* V2Sn (I4/mmm): GGA-PBEsol calculated band gap 0.00 eV